Computed values

Formula & Symmetry & Case & Theory & Calculated smallest vertical gap relative to the band gap E_g [eV] & Electron density-of-states effective mass on the n side [m0] \\
\hline
CaS₃ & No. 41 & plane: (0 0 1), donors: 10, acceptors: 10, bias: 0.3, permittivity: 9.74 & HSE06 with spin-orbit coupling & 0.00 & 1.00 \\